Simulation summary

## W on the Si site at the (110) twin boundary in MnP-type NiSi, energetically preferred site, 0.68 nm² of boundary area per solute atom
r²SCAN results
shortest W-Si distance from the solute: 2.41 Å
shortest W-Ni distance from the solute: 2.45 Å
Bader charge of the W solute: 0.64 e
Voronoi volume of the W solute: 12.9 Å³